At the DFT-r2SCAN level, Ta4V2Si3C3 (space group C2/c) shows a minimum vanadium–carbon bond distance d_min of 2.07 Å, a minimum tantalum–carbon bond distance d_min of 2.17 Å and a minimum vanadium–silicon bond distance d_min of 2.54 Å.

According to r²SCAN+rVV10, C13H17Cl2NO (space group P2_1) has a minimum hydrogen–nitrogen bond distance d_min of 1.04 Å, a minimum carbon–hydrogen bond distance d_min of 1.08 Å, a minimum carbon–oxygen bond distance d_min of 1.21 Å, a distance between nearest carbon atoms of 1.39 Å, a minimum carbon–nitrogen bond distance d_min of 1.48 Å and a minimum carbon–chlorine bond distance d_min of 1.74 Å.

At the DFT-r2SCAN level, La2Pt4CuGa3 (space group P-4m2) shows a minimum platinum–gallium bond distance d_min of 2.52 Å, a minimum platinum–copper bond distance d_min of 2.57 Å and a minimum lanthanum–platinum bond distance d_min of 3.17 Å.

At the r²SCAN+rVV10 level, GdSc2Se4 (space group P2/m) shows a minimum scandium–selenium bond distance d_min of 2.67 Å and a minimum gadolinium–selenium bond distance d_min of 2.83 Å.

At the DFT-r2SCAN level, MgIn2 (space group Immm) shows a minimum magnesium–indium bond distance d_min of 3.19 Å.

At the r²SCAN+U level, Tl2CuCdF6 (space group I4/mmm) shows a minimum copper–fluorine bond distance d_min of 1.93 Å, a minimum cadmium–fluorine bond distance d_min of 2.18 Å and a minimum thallium–fluorine bond distance d_min of 2.95 Å.

At the r²SCAN+rVV10 level, BaAg2AlSe4 (space group I222) shows a minimum aluminum–selenium bond distance d_min of 2.38 Å, a minimum silver–selenium bond distance d_min of 2.57 Å and a minimum barium–selenium bond distance d_min of 3.31 Å.

According to r²SCAN+U, RbK2NpCl6 (space group P2_1/c) has a minimum neptunium–chlorine bond distance d_min of 2.74 Å, a minimum potassium–chlorine bond distance d_min of 3.15 Å and a minimum rubidium–chlorine bond distance d_min of 3.16 Å.

According to r²SCAN+rVV10, AuICl6 (space group P-1) has a minimum gold–chlorine bond distance d_min of 2.29 Å and a minimum iodine–chlorine bond distance d_min of 2.48 Å.

According to DFT-r2SCAN, K3Na(SO3)2 (space group P-3m1) has a minimum sulfur–oxygen bond distance d_min of 1.53 Å, a minimum sodium–oxygen bond distance d_min of 2.39 Å and a minimum potassium–oxygen bond distance d_min of 2.74 Å.

According to r²SCAN+rVV10, Ca2Y3Se6 (space group C2/m) has a minimum yttrium–selenium bond distance d_min of 2.86 Å and a minimum calcium–selenium bond distance d_min of 2.92 Å.

At the DFT-r2SCAN level, CaAgTi(PO4)3 (space group R3c) shows a minimum phosphorus–oxygen bond distance d_min of 1.51 Å, a minimum titanium–oxygen bond distance d_min of 1.91 Å, a minimum silver–oxygen bond distance d_min of 2.06 Å and a minimum calcium–oxygen bond distance d_min of 2.36 Å.

At the DFT-r2SCAN level, Sr2Pd3AsP2 (space group Immm) shows a distance between nearest phosphorus atoms of 2.26 Å, a minimum palladium–phosphorus bond distance d_min of 2.41 Å, a minimum palladium–arsenic bond distance d_min of 2.51 Å, a minimum strontium–palladium bond distance d_min of 3.11 Å and a minimum strontium–arsenic bond distance d_min of 3.22 Å.

According to DFT-r2SCAN, Ca2La2Pt3 (space group R-3m) has a minimum lanthanum–platinum bond distance d_min of 2.97 Å and a minimum calcium–platinum bond distance d_min of 3.04 Å.

According to r²SCAN+rVV10, C6H14Cl2N2O2Zn (space group P-1) has a minimum hydrogen–oxygen bond distance d_min of 0.98 Å, a minimum hydrogen–carbon bond distance d_min of 1.09 Å, a minimum nitrogen–carbon bond distance d_min of 1.28 Å, a minimum nitrogen–zinc bond distance d_min of 2.03 Å and a minimum zinc–chlorine bond distance d_min of 2.22 Å.

According to r²SCAN+rVV10, K2AcPuS4 (space group P2/m) has a minimum plutonium–sulfur bond distance d_min of 2.84 Å, a minimum actinium–sulfur bond distance d_min of 2.97 Å and a minimum potassium–sulfur bond distance d_min of 3.18 Å.

According to DFT-r2SCAN, La10In3Sn3 (space group P-62m) has a distance between nearest lanthanum atoms of 3.22 Å, a minimum lanthanum–indium bond distance d_min of 3.27 Å and a minimum lanthanum–tin bond distance d_min of 3.28 Å.

According to DFT-r2SCAN, V2Rh3Pt3 (space group Pmmm) has a minimum vanadium–rhodium bond distance d_min of 2.67 Å, a minimum rhodium–platinum bond distance d_min of 2.69 Å and a distance between nearest platinum atoms of 2.71 Å.

At the r²SCAN+rVV10 level, RbScSe2 (space group P6_3/mmc) shows a minimum scandium–selenium bond distance d_min of 2.74 Å and a minimum rubidium–selenium bond distance d_min of 3.36 Å.

According to r²SCAN+rVV10, CsKPtP2 (space group Cmcm) has a distance between nearest phosphorus atoms of 2.18 Å, a minimum platinum–phosphorus bond distance d_min of 2.40 Å, a minimum potassium–platinum bond distance d_min of 3.20 Å and a minimum cesium–phosphorus bond distance d_min of 3.60 Å.

At the DFT-r2SCAN level, La2Au2Zn (space group P4/mbm) shows a distance between nearest gold atoms of 2.91 Å, a minimum lanthanum–gold bond distance d_min of 3.00 Å and a minimum gold–zinc bond distance d_min of 3.16 Å.

According to r²SCAN+rVV10, Cs3LaY2S6 (space group C2/m) has a minimum yttrium–sulfur bond distance d_min of 2.78 Å, a minimum lanthanum–sulfur bond distance d_min of 2.89 Å and a minimum cesium–sulfur bond distance d_min of 3.42 Å.

According to DFT-r2SCAN, ScCu5In7 (space group Imm2) has a minimum copper–indium bond distance d_min of 2.66 Å, a distance between nearest copper atoms of 2.68 Å and a minimum scandium–indium bond distance d_min of 3.07 Å.

According to DFT-r2SCAN, HfFeCo (space group Imma) has a distance between nearest iron atoms of 2.44 Å, a minimum iron–cobalt bond distance d_min of 2.45 Å and a minimum hafnium–iron bond distance d_min of 2.83 Å.